Calculated properties

At the r²SCAN+rVV10 level, In2GaTe4 (I-42m) shows a Te 5s orbital occupancy per atom of 1.7, a centre of gravity of the occupied Te 5s states with respect to the Fermi energy of -11.99 eV, a Te 5p orbital occupancy per atom of 4.2 and a centre of gravity of the occupied Te 5p states with respect to the Fermi energy of -3.49 eV. At the r2SCAN meta-GGA level, tetragonal ordered La4Sn0.5Ge2.5 (I-4) shows a C11 of 97.6 GPa, a C12 of 25.2 GPa, a C13 of 26.1 GPa, a C33 of 105 GPa, a C44 of 26.0 GPa and a C66 of 23.9 GPa. At the r2SCAN meta-GGA level, orthorhombic MoRhCu (Imm2) shows a formation energy of -0.05 eV/atom. According to r2SCAN meta-GGA, Pt5B (P21/c) has a plasma frequency of 5.01 eV, a root-mean-square Fermi velocity of 4.41 ×10⁵ m/s, a bulk resistivity × electron mean free path of 9.78 ×10⁻¹⁶ Ω m², a lowest plasma frequency ωp of 4.87 eV, a largest principal value of ωp of 5.19 eV and a resistivity scaling figure of merit ρλ for the best axis of 9.20 ×10⁻¹⁶ Ω m². At the r²SCAN+rVV10 level, Y8BiSb5 (I-4) shows an average Bader charge of Y of 1.48 e, an average Bader charge of Bi of -1.87 e and an average Bader charge of Sb of -2.00 e. At the r²SCAN+rVV10 level, monoclinic Tl5GaCl6 (C2/m) shows a closest Ga–Cl contact distance of 3.00 Å and a closest Tl–Cl contact distance of 3.13 Å. According to r²SCAN shifted to the HSE06 gap, monoclinic AgPt2Se4 (P2/m) has a calculated onset–gap separation (E_onset − E_gap) of 0.47 eV, a lowest photon energy with direct absorption coefficient α_dir ≥ 10 μm⁻¹ of 1.54 eV, a 589 nm absorption coefficient due to k-conserving transitions of 44 per μm and an ideal solar cell efficiency for a 0.5 μm thick absorber with direct absorption only of 15.0 %. According to r²SCAN+rVV10, NiTeSe (P3m1) has a Ni 3d orbital occupancy per atom of 8.7, a centre of gravity of the occupied Ni 3d states with respect to the Fermi energy of -2.67 eV, a Te 5s orbital occupancy per atom of 1.9, a centre of gravity of the occupied Te 5s states with respect to the Fermi energy of -11.87 eV, a Te 5p orbital occupancy per atom of 4.0 and a centre of gravity of the occupied Te 5p states with respect to the Fermi energy of -3.81 eV. According to r2SCAN meta-GGA, orthorhombic VCr2Si6 (C222) has a Bader volume averaged over V sites of 9.3 Å^3, a Bader volume averaged over Cr sites of 10.1 Å^3 and a Bader volume averaged over Si sites of 13.0 Å^3. According to r2SCAN meta-GGA, cubic BaSr3Ag (Pm-3m) has a ħω_p (intraband, unscreened) of 2.57 eV, a first (lowest) plasmon energy of 4.17 eV, a width of the transparency window above the plasmon of 0.00 eV, a plasmonic quality factor −ε1/ε2 at 633 nm of 0.60, a solar absorptance of an opaque sample of 40 % and a visible light transmittance of a 10 nm film of 52 %. According to r2SCAN meta-GGA, Co2NiSi2 (Pmma) has a product of resistivity and electron mean free path along the least favourable axis of 30.8 ×10⁻¹⁶ Ω m² and a current spin polarization of -3 %. According to r²SCAN+rVV10, (NH4)2Nd2(CO3)(C2O4)3·2H2O (P-1) has a formation energy of -1.44 eV/atom.